First-principles data

Formula & Space group & System & Functional & Remark & E$_{surf}$ [J m⁻²] \\
\hline
TbFeB & #62 & (001)-oriented surface & r²SCAN & - & 1.42 \\
NaSn$_4$Se$_8$ & #164 & (01$\bar{1}$2)-oriented surface & r²SCAN+rVV10 & - & 0.31 \\
CuCdAuSiTe$_4$ & #82 & (103)-oriented surface & r²SCAN+rVV10 & - & 0.41 \\
Pd3S2 & R32 & (10-11) surface & r²SCAN & - & 0.61 \\
MnCu$_4$In & #186 & (11$\bar{2}$1)-oriented surface & r²SCAN & - & 1.54 \\
Y$_2$MgSe$_4$ spinel & - & (311)-oriented surface & r²SCAN & - & 0.68 \\
Cs2Te3 & Cmc21 & (111) surface & r²SCAN+rVV10 & - & 0.24 \\
alpha-Na$_2$PtO$_3$ & - & (101)-oriented surface & r²SCAN & - & 1.15 \\
CaNb$_2$N$_3$ & #193 & (21$\bar{3}$0)-oriented surface & r²SCAN & - & 1.82 \\
Ag$_2$InAlSe$_2$S$_2$ & #5 & (10$\bar{1}$)-oriented surface & r²SCAN & perhaps lowered by a distortion & 0.59 \\
Ca$_2$YIr$_4$Ge$_4$ & #121 & (310)-oriented surface & r²SCAN & perhaps lowered by a distortion & 1.38 \\
HfTi4Bi4 & I4/m & (210) surface & PBEsol & - & 0.66 \\
BeSiAsP & #24 & (011)-oriented surface & r²SCAN & - & 1.15 \\
Sr3NiIrO6 & R-3c & (10-11) surface & r²SCAN & - & 1.16 \\
Au$_2$HfIn & #225 & (111)-oriented surface & PBEsol & - & 1.09 \\
DyHfB$_4$ & #191 & (10$\bar{1}$3)-oriented surface & r²SCAN & - & 2.72 \\
Zr4GeSb7 & Pm & (10-2) surface & r²SCAN & - & 0.96 \\
Zr$_6$Mn$_7$ & #12 & (20$\bar{3}$)-oriented surface & r²SCAN+rVV10 & - & 2.18 \\
Sc$_2$Zr$_3$N$_4$ & #164 & (10$\bar{1}$2)-oriented surface & r²SCAN & - & 1.71 \\
ScHf$_3$N & #156 & (10$\bar{1}$4)-oriented surface & r²SCAN & - & 1.93 \\
AgCuZnSnTe$_4$ & #82 & (213)-oriented surface & r²SCAN+rVV10 & - & 0.51 \\
Ca$_2$Co$_{12}$P$_7$ & #174 & (20$\bar{2}$1)-oriented surface & r²SCAN & - & 1.85 \\
LaOsGe$_3$ & #107 & (102)-oriented surface & r²SCAN & - & 1.32 \\
Ca$_2$LaTaO$_6$ & #7 & (10$\bar{1}$)-oriented surface & r²SCAN & - & 1.22 \\